## As3Ga4P (space group Cm, no. 8), C incorporated on the As sublattice (site 6 of 6), 1/12 substitution
HSE06 hybrid DFT results
substitution energy: 3.16 eV

## ClHMnO (space group Cmc21, no. 36), Al incorporated on the Mn sublattice, 1/8 substitution
DFT (PBEsol) results
substitution energy: -1.05 eV

## HfSbTe4 (space group C2/m, no. 12), atomically thin sheet, layer count 2
r²SCAN+rVV10 results
density of states within about 0.2 eV of the Fermi level: 0.365 states/eV per atom

## Ca2MnO16Re3 (space group Cm, no. 8)
GAM results
remark: doubtful: it includes the strain energy of another functional's geometry
energy of formation: -1.62 eV per atom

## Ti6Pt7Al16 (space group Fm-3m), Ga substituting for Al (13-fold site), 1 in 16
r²SCAN+SOC results
substitution energy: 0.64 eV

## Hf3Cu2Al7 (space group C2/m), Mn substituting for Cu, 1 in 6
r2SCAN meta-GGA results
substitution energy: 0.43 eV

## AgCa5 (space group C2/m, no. 12), neutral Ca-site vacancy (10-fold site), supercell of 36 atoms
r²SCAN+SOC results
density of states within about 0.4 eV of the Fermi level: 0.996 states/eV per atom

## CuBi3O6 (space group P2/m), (110) surface, 6.3 Å film
r2SCAN meta-GGA results
ionization potential: 5.33 eV

## AlMnV4 (space group P4/mmm, no. 123)
HSE03 results
density of states within about 0.4 eV of the Fermi level: 0.856 states/eV per atom

## La3Pt3Ni (space group Imm2)
DFT (PBEsol) results
remark: without LO-TO splitting
top optical phonon: 224 cm⁻¹

## Ta4Mo (space group I4/mmm)
HSE06 hybrid DFT results
remark: doubtful: it includes the strain energy of another functional's geometry
energy of formation: -0.09 eV per atom

## Ag3BrI2 (space group Imm2)
DFT (PBEsol) results
remark: without LO-TO splitting
top optical phonon: 135 cm⁻¹

## CoSb2O3Br2, Pb substituting for Sb in a sheet, 25% Pb
PBEsol+U results
remark: not the ground state; doubtful
ionization potential: 5.63 eV

## Ca2Si2SrZn2 (space group R-3m, no. 166), (11-20) slab, film 4.2 angstroms in thickness
r²SCAN+SOC results
density of states within about 0.2 eV of the Fermi level: 0.773 states/eV per atom

## CaGeMg (space group P4/nmm, no. 129)
HSE06 hybrid DFT results
energy of formation: -0.58 eV per atom

## Ta2Se3 (space group P21/m), (010) surface, 10.1 Å film
PET-OMat-S (machine-learned potential) results
surface energy: 0.72 J/m²